DFT results

When O on N's site next to Si on B's site in h-BN [P63/mmc] (at the measured lattice, charge +1, spin 1/2, about Cs symmetry, nucleus: B with 2 N at 1.40 to 1.43 Å and 1 O at 1.47 Å, 2.68 Å from the atom with the most spin, mean of 2 alike) is calculated with DFT-HSE06 (remark: in a test radical the isotropic part was over 25% off the all-electron value), the isotropic component of the boron-11 hyperfine interaction is -1.39 MHz and the A_dip(¹¹B) (A∥ = A_iso + 2A_dip) is 0.83 MHz.